First-principles data

formula, symmetry, theory, result
triclinic Br6LiTl2V, P-1, r2SCAN+U+rVV10, splitting between the top valence band and the next same-spin band 0.02 eV
TmAcNpO6, P-31c, r²SCAN, splitting between the top valence band and the next same-spin band 0.00 eV; energy separation between the spin-up and spin-down valence-band maxima 0.70 eV
tetragonal BaMg30NiO32, P4/mmm, r2SCAN+U, splitting between the top valence band and the next same-spin band 0.94 eV
Ba3MnNb2O9, P-3m1, r2SCAN+U, splitting between the top valence band and the next same-spin band 0.02 eV
hexagonal rubidium nickel chloride, P63/mmc, r2SCAN+U, splitting between the top valence band and the next same-spin band 0.00 eV
monoclinic Br6FeHgRb2, C2/m, r2SCAN+U+rVV10, splitting between the top valence band and the next same-spin band 0.10 eV
cubic Cr4Se8Si, F-43m, r²SCAN, splitting between the top valence band and the next same-spin band 0.00 eV
monoclinic CoO6PoRa, C2, r2SCAN+U, splitting between the top valence band and the next same-spin band 0.06 eV
Bi2V3(PO4)6, P1, r2SCAN+U, splitting between the top valence band and the next same-spin band 0.54 eV; energy separation between the spin-up and spin-down valence-band maxima 1.26 eV
orthorhombic MnS2Sr, Cmcm, r²SCAN, splitting between the top valence band and the next same-spin band 0.05 eV
rhombohedral F6GaNi, R-3, r2SCAN+U, splitting between the top valence band and the next same-spin band 0.01 eV
NaMgUCl6, P-31c, r2SCAN+U, splitting between the top valence band and the next same-spin band 0.00 eV
double perovskite O6OsSr2Y, -, r²SCAN, splitting between the top valence band and the next same-spin band 0.18 eV
orthorhombic BaK2O5Os, Immm, r²SCAN, splitting between the top valence band and the next same-spin band 0.00 eV
TaVBr6, P-31m, r2SCAN+U+rVV10, splitting between the top valence band and the next same-spin band 0.81 eV
orthorhombic O7OsPr3, Cmcm, r²SCAN, splitting between the top valence band and the next same-spin band 0.00 eV